crystal, space group, system, functional, remark, defect formation energy [eV]
Mo6Nb, R-3, "neutral interstitial O atom, 35-atom host supercell, Nb-rich regime", r²SCAN, -, -0.28
SnSc3CN, P-3m1, "neutral Sc-on-Sn antisite defect, supercell size: 36 atoms, reference: pure elements", r²SCAN, -, 1.28
ZnPd2Zr3, P4mm, "neutral Zn vacancy, supercell size: 24 atoms, reference: pure elements", r²SCAN, -, 1.62
Zr2HfN, Immm, "neutral interstitial O atom, supercell size: 36 atoms, reference: pure elements", PBEsol, -, -5.38
Ga6AlAsSb6, R3m, "neutral Ga vacancy (site 6 of 6), 42-atom cell, from the pure elements", r²SCAN, -, 2.71
RuZr4, I4/m, "neutral Ru-on-Zr antisite defect, 25-atom host supercell, Ru-rich regime", HSE06, doubtful: it includes the strain energy of another functional's geometry, -0.44
Sc6NbO12, R-3, "neutral O vacancy (4-fold site), 38-atom cell, from the pure elements", HSE06, doubtful: it includes the strain energy of another functional's geometry, -2.38
FeMnScB2, I-4m2, "neutral Mn-on-Sc antisite defect, supercell size: 25 atoms, reference: pure elements", r²SCAN, -, 1.63
NaSr2InBr6, R3, "neutral Sr vacancy (site 2 of 2), 30-atom cell, from the pure elements", WC, doubtful: it includes the strain energy of another functional's geometry, 5.27
ordered WSe1.5Te0.5, P-6m2, "neutral W-on-Te antisite defect, supercell size: 48 atoms, reference: pure elements", vdW-DF2, doubtful: it includes the strain energy of another functional's geometry, 2.89
Ta2Zr, Fd-3m, "neutral Ta-on-Zr antisite defect, 24-atom host supercell, Zr-rich regime", r²SCAN, -, -0.01
AlAgAuY, F-43m, "neutral Y-on-Au antisite defect, supercell size: 32 atoms, reference: pure elements", TPSS, doubtful: it includes the strain energy of another functional's geometry, 2.00
IrCa2O4, Cmmm, "neutral O vacancy (5-fold site), supercell size: 28 atoms, reference: pure elements", PBEsol, -, 4.53
La2CuIn7, P4mm, "neutral In vacancy (site 2 of 5), 30-atom cell, from the pure elements", HSE06, doubtful: it includes the strain energy of another functional's geometry, -0.40
NpOSe, P4/nmm, "neutral O vacancy, 24-atom cell, from the pure elements", r²SCAN, -, 2.93
PbBi2S4, R-3m, "neutral Bi interstitial, 28-atom cell, from the pure elements", r2SCAN+rVV10, -, 2.54
Mg2HgZnTe4, P3m1, "neutral Zn vacancy, 32-atom cell, from the pure elements", SevenNet-l3i5 (machine-learned potential), -, 1.47
Y3AgIn5, P31m, "neutral In vacancy (9-fold site), 27-atom cell, from the pure elements", PET-MAD-S 1.6 (machine-learned potential), -, 1.35
SnAg2Au, P4/mmm, "neutral Ag vacancy, supercell size: 32 atoms, reference: pure elements", mBEEF, doubtful: it includes the strain energy of another functional's geometry, 0.21
AlCoFe, P3m1, "neutral Fe vacancy (8-fold site), supercell size: 36 atoms, reference: pure elements", PBEsol, -, 2.79
WMo5Ir4Pt2, Pmm2, "neutral Mo vacancy (site 3 of 5), 48-atom cell, from the pure elements", r²SCAN, -, 3.40
BiSb2Te4, R-3m, "neutral Te vacancy (6-fold site), supercell size: 28 atoms, reference: pure elements", PET-OMAD-S (machine-learned potential), doubtful: it includes the strain energy of another functional's geometry, 0.63
Sr2CaAl9, R-3m, "neutral Al vacancy (site 3 of 3), 48-atom cell, from the pure elements", TPSS, doubtful: it includes the strain energy of another functional's geometry, 1.02
ordered In0.375Ga0.625Sb, Pmm2, "neutral Sb vacancy (site 1 of 6), supercell size: 32 atoms, reference: pure elements", HSE06, doubtful: it includes the strain energy of another functional's geometry, 3.42
ordered YSc1.5Al0.5N3, C2, "neutral Al vacancy, supercell size: 48 atoms, reference: pure elements", mBEEF, doubtful: it includes the strain energy of another functional's geometry, 6.84
Zn3Mg4, P6/mmm, "neutral interstitial He atom, 42-atom host supercell, Zn-rich regime", HSE06, doubtful: it includes the strain energy of another functional's geometry, 1.87
SnCuPd, I4/mmm, "neutral Cu-on-Sn antisite defect, supercell size: 30 atoms, reference: pure elements", SCAN, doubtful: it includes the strain energy of another functional's geometry, 1.36
Ga5Zn3, R-3m, "neutral Ga vacancy (next to 6 Ga), 32-atom host supercell, Ga-rich regime", PET-MAD-S 1.6 (machine-learned potential), -, -0.16
ordered In0.5Ga0.5As, P-4m2, "neutral Ga-on-In antisite defect, supercell size: 32 atoms, reference: pure elements", MS0, doubtful: it includes the strain energy of another functional's geometry, -0.24
Pt2VSSe5, -, "neutral Se vacancy (site 5 of 5) in a sheet, supercell size: 27 atoms, reference: pure elements", GAM, doubtful: it includes the strain energy of another functional's geometry, 0.11
ZrAgCsF6, P312, "neutral interstitial Ar atom, supercell size: 27 atoms, reference: pure elements", MS-B86bl, doubtful: it includes the strain energy of another functional's geometry, 0.77
Ge7S2Te5, Cm, "neutral Ge vacancy (site 1 of 7), supercell size: 56 atoms, reference: pure elements", PBEsol, -, 0.48